intermediate in the aqueous oxidation of the Ge-Ge bond of Ge(OH)3-GeH3 (a cluster model of germanium) by H2O2 with HCl, 3 further explicit waters, etchant at 1 mol/L, its parts already together, multistep oxidation; at this point: with the bond broken and nothing in its place by B3LYP-D4/C-PCM → Ge-Ge distance (bond to the leaving group) 4.166 Å